DFT results

The Nb–N complex (Nb_Hf–N_i) in monoclinic hafnium oxide (charge +1, spin 1/2, about C1 symmetry, nucleus: O with 1 Nb at 1.98 Å and 2 Hf at 2.10 to 2.14 Å, 2.9 Å from the atom with the most spin) was studied in PBEsol on HSE06 geometries (remark: this charge is never the stable one; the sign means little, as η is near 1), where its quadrupole coupling eQVzz/h of ¹⁷O equals -1.86 MHz.